DFT (LDA) gives HgPbCs2Cl6 [Fm-3m, no. 225] (uniaxial strain ∥ [111]: -1.2%) a computed Eg of 1.04 eV. DFT-HSE06 gives Cd6S5Se [R3m, no. 160] a computed Eg of 1.74 eV.